First-principles data

* Bi₅SbSe₃Te₆, neutral vacant Te site (VTe) (site 5 of 6) in a sheet, 30-atom cell, from the pure elements: HSE formation enthalpy 1.74 eV
* Gd₃YO₆ in R3̄, Pb-on-Y substitution (PbY) (site 2 of 2), 1 in 4: r²SCAN substitution energy E_sub 7.78 eV
* Fe₅Co₄Ge in C2/m: r²SCAN computed band gap 0.00 eV
* BeCdSn2As4 in I-4: GGA-PBEsol C44 40.90 GPa, Voigt-Reuss-Hill Poisson ratio ν_VRH 0.279, speed of sound (longitudinal, polycrystalline) 4.298 km s⁻¹, transverse wave speed cT in a polycrystalline solid 2.378 km s⁻¹, Debye temperature from elastic constants 270.7 K
* Mg4YCu2 in R-3m: SevenNet-0 (machine-learned potential) (remark: doubtful: it relaxed to a cell whose proportions differ from the given one's by over 8%) mean atomic volume 19.9 Å^3/atom
* laitakarite (Bi₄Se₃), Cl-on-Se substitution (ClSe) (3-fold site), 1 in 12: r2SCAN+D3(BJ) substitution energy E_sub -0.09 eV
* Ba₃Ru₂NiO₉ in P3̄m1, neutral vacant Ba site (VBa) (site 2 of 2), 30-atom cell: TPSS (remark: not the ground state; doubtful: the moment doesn't fit the electron count, so bands are partly filled on this k-mesh) cell spin magnetic moment 10.42 μB, largest local spin magnetic moment μ_spin 1.729 μB
* Li2ReBr6 in P-31m: DFT-LDA (remark: not the ground state; doubtful) harmonic average of the effective mass of holes over crystal directions 1.513 m₀
* B2 CoAl in Pm-3m, Hf substituting for Al, 12.5% Hf: MS-PBEl DOS near EF (about ±0.4 eV) 0.387 states/eV per atom, degree of spin polarisation around EF 55.23 %, largest local spin magnetic moment μ_spin 0.322 μB
* Pd₆HfGe₄ in P6̄m2: r²SCAN heat of formation -0.52 eV atom⁻¹
* SrZn₅ in P6/mmm, Pd-on-Zn substitution (PdZn) (6-fold site), 1 in 30: r²SCAN DOS near EF (about ±0.4 eV) 0.382 states/eV per atom
* CsHgAlF₆ in P312, neutral F self-interstitial (Fᵢ), 27-atom cell, from the pure elements: GGA-PBEsol (remark: doubtful) formation enthalpy 0.29 eV
* IrSnS₄ in C2/m, sheet, 4 layers: HSE06+D3(BJ) computed band gap 0.00 eV
* Ta2Ti3WRu6 in Immm: GGA-PBEsol mean atomic volume 14.7 Å^3/atom
* GaBAsSb in Pmm2, neutral vacant As site (VAs), 32-atom cell: r²SCAN (remark: doubtful: a label or description may not fit the structure that was computed) DOS near EF (about ±0.4 eV) 0.118 states/eV per atom
* MnFeCo₂Ni₆ in P2₁/m: r²SCAN mean atomic volume 11.0 Å^3/atom
* Mn6Ga5Al in Cmmm: GGA-PBEsol mean atomic volume 12.7 Å^3/atom
* CrAg₈ in I4/mmm: GGA-PBEsol heat of formation 0.14 eV atom⁻¹
* Ta₂V₂CN₃ (112̄0) in P3m1, 7.8 Å film: GGA-PBEsol work function Φ 4.00 eV
* FeIr₃Ga₂ in P4/mmm: GGA-PBEsol mean atomic volume 13.5 Å^3/atom
* 4Hb-TaS2 in P63/mmc, Pd substituting for Ta (site 1 of 2), 1 in 12: rVV10 substitution energy E_sub 2.83 eV
* Ba3LaFe2O9 in P-3m1, neutral Fe vacancy, 30-atom cell: r²SCAN average outward breathing displacement of the defect's nearest neighbours 0.213 Å, maximum host-atom displacement 0.286 Å
* tellurium(IV) iodide (TeI₄) in P1̄, Se-on-I substitution (SeI) (1-fold site), 1 in 24: HSE06+D3(BJ) (remark: doubtful) cell spin magnetic moment 1 μB
* Sr₃Rh₂Cu in R3̄c, neutral Rh self-interstitial (Rhᵢ), 24-atom cell: HSE12s DOS near EF (about ±0.4 eV) 0.456 states/eV per atom